With PET-OMat-S (machine-learned potential), we obtain for Ta$_4$Co$_3$Ir$_3$Al$_6$ (space group #42) a heat of formation of -0.4 eV/atom.